| Crystal | Case | Method | Remark | ¹¹⁵In quadrupole coupling C_Q (eQV_zz/h) [MHz] |
|---|---|---|---|---|
| amorphous oxide of In and Zn in the atomic ratio 2:1 | In atom (bonded to 5 O; to 6 O without the defect; 2.69 Å from the defect) at an O vacancy (charge +2; the missing O was bonded to 3 In; nearest metals In at 2.3 Å, In at 2.7 Å, In at 2.8 Å, Zn at 2.9 Å and Zn at 3.0 Å) | HSE06 on r²SCAN geometries | such values missed their lab check, which had only other elements; a learned potential made the glass; includes a lasting rearrangement of the glass | 290 |
| a-In–Ga–Zn–O with cation ratio In:Ga:Zn = 3:1:1 | In atom (bonded to 5 O and 1 H; to 6 O without the defect; 2.12 Å from the defect) at an O vacancy holding one H (charge +1; as H on metal; the missing O was bonded to 2 In and 2 Zn; nearest metals Zn at 1.9 Å, Zn at 1.9 Å, In at 2.1 Å, In at 2.5 Å and Zn at 3.7 Å) | LAK on r²SCAN geometries | such values missed their lab check, which had only other elements; a learned potential made the glass | -202 |